Simulation summary

[r²SCAN, against HSE06's band edges] RhAg3Cl6 (R3), hydrogen at an interstitial site (H_i): donor ionization energy = 1.18 eV, interstitial hydrogen acceptor energy EA − EV = 1.72 eV, distance of the deepest charge transition level from the closer band edge = 1.18 eV
[optB86b-vdW] ThTeSe4 (Cmc21): net magnetic moment μ = 0.0 μB/atom
[r2SCAN] AlInSe2 (I4/mcm): ρ_calc = 4.78 g/cc, signed distance to the hull of all other phases (positive above) = 49 meV per atom, cohesive energy (E_coh) = 3.56 eV/atom
[r²SCAN+rVV10] ZrRb2Br6 (Fm-3m): net magnetic moment μ = 0.0 μB/atom
[r²SCAN+rVV10] Pd2Ag3Au4 (Cm): average volume per atom = 16 Å³ per atom
[r2SCAN] Si: the Si(001) surface with 1 P and 1 H added, and 3 Si removed, structure 68e887: E_rel (start = 0) = -0.76 eV
[r²SCAN+rVV10] Tl2Pt (Fm-3m), (111) surface plane: specific surface energy = 0.7 J m-2
[r2SCAN] Pt4Er3 (R-3): average volume per atom = 20 Å³ per atom